When Mg2MnNb2O8 (C2/c, No. 15) is calculated with HSE06, the net moment is 0.00 μB per atom. When Cu8Cd3Sn4NbTe8Se8 (Cm, No. 8) is calculated with r2SCAN+rVV10, the volume is 26.9 Å³ per atom. We ran r2SCAN on Sc3Sb2S (Immm, No. 71) and found that its bulk modulus is 78 GPa. We ran r2SCAN+rVV10 on the (001) surface of La5As4Te (Immm) and found that its work function is 3.02 eV.